Computed values

Zn-segregated Rh(111)/TiN(001) coincidence interface, one solute atom per 1.00 nm², with TiN strained 2.4% and -0.8% to fit a 16:11 surface-cell match at 4.3° rotation by r2SCAN meta-GGA (remark: not checked against measurements; an idealized interface, with no sites tried inside the TiN; the host has moments that may be an artifact) => free-surface segregation energy of a solute from a substitutional site in bulk Rh to the Rh fracture surface (negative if bound) -0.56 eV
Ru at the coincidence interface of Rh(111) with N-terminated wurtzite AlN(000-1), one solute atom per 0.75 nm², matched at 4:3 surface cells, rotated by 30°, AlN strained by -0.1% and -0.1% by r2SCAN meta-GGA (remark: not checked against measurements; an idealized interface, with no sites tried inside the AlN) => free-surface segregation energy of a solute from a substitutional site in bulk Rh to the Rh fracture surface (negative if bound) -0.10 eV
Cr solute at the Σ5(210)[001] STGB in fcc Rh, 0.81 nm² per solute atom by r2SCAN meta-GGA (remark: not checked against measurements; the host has moments that may be an artifact) => solute segregation energy at the fracture surface, lowest-energy site of both surfaces, relative to a substitutional site in bulk Rh (negative means attraction to the surface) -0.20 eV